Calculated properties

SrGaSiH in P3m1, (01-11) surface; r2SCAN+rVV10 (remark: may be polar); surface energy σ 1.19 J/m²
Zr2ZnAs in P21/m, (100) surface; r²SCAN; surface energy σ 1.27 J/m²
Mg2Si5N8 in P21, (010) surface; r²SCAN (remark: may be polar); surface energy σ 2.44 J/m²
MgSbF₅ in P2₁/c, (1 0 2̄) surface plane; r²SCAN; surface energy σ 0.32 J/m²
Hf₂TiN in P6₃/mmc, (101̄3) surface plane; r²SCAN; surface energy σ 2.01 J/m²
Ti₆ON₂ in P4₂/mnm, (2 1 0) surface plane; r²SCAN; surface energy σ 2.25 J/m²
Ce₃S₄ in I4̄3d, (3 2 1) surface plane; r²SCAN; surface energy σ 0.76 J/m²
Hg2CdSeS2 in Cmc21, (100) surface; r²SCAN; surface energy σ 0.17 J/m²
HfWO₄ in P2/c, (1 1 1) surface plane; r²SCAN (remark: perhaps lowered by a distortion); surface energy σ 0.75 J/m²
Sc₃ZnN in R3̄c, (011̄5) surface plane; r²SCAN; surface energy σ 1.88 J/m²
RbZnP in P6₃/mmc, (112̄8) surface plane; r²SCAN; surface energy σ 0.47 J/m²
LaAuS₂ in Pbcm, (1 1 0) surface plane; r²SCAN; surface energy σ 0.45 J/m²
Lu₈Y₇CrO₂₄ in P3̄m1, (101̄0) surface plane; r²SCAN; surface energy σ 1.15 J/m²
Zr6Co7Al16 in Fm-3m, (311) surface; r²SCAN; surface energy σ 2.17 J/m²
MnZrI₆ in P3̄1c, (0001) surface plane; r2SCAN+rVV10; surface energy σ 0.11 J/m²
Ag₈Hg₄FeGe₃O₁₆ in C2, (1 1 1̄) surface plane; r²SCAN; surface energy σ 0.50 J/m²
LiNi₃Ga₄ in Im3̄m, (3 2 1) surface plane, ISPIN = 1; r²SCAN; surface energy σ 1.05 J/m²
YRh₂Si in P6₃/mmc, (0001) surface plane; r2SCAN+rVV10; surface energy σ 2.09 J/m²
Zr₂VAl₃ in R3̄m, (112̄3) surface plane; r²SCAN; surface energy σ 1.94 J/m²
Mo₂Ni₃Si Laves phase, (202̄3) surface plane; r²SCAN; surface energy σ 2.99 J/m²
HoZrAl₄ in F4̄3m, (1 1 1) surface plane; r²SCAN; surface energy σ 1.48 J/m²
Ba₂ZnSb₂ in Ibam, (0 1 0) surface plane; r2SCAN+rVV10; surface energy σ 0.42 J/m²
Bi₃SbSe₆ in R3m, (101̄7) surface plane; r2SCAN+rVV10; surface energy σ 0.45 J/m²
Ta₉VO₂₅ in I4̄, (1 0 1) surface plane; r²SCAN; surface energy σ 1.02 J/m²